1. 180° ferroelectric domain wall parallel to (100) in the polar orthorhombic (Pca2_1) phase of ZrO₂, with the tetragonal pattern reversed and the polar layers in register: r²SCAN+rVV10 mean bond length of Zr (inside a domain) 2.160 Å, mean bond length of Zr (at the wall) 2.169 Å, mean bond length of Zr (at the moving wall's transition state) 2.188 Å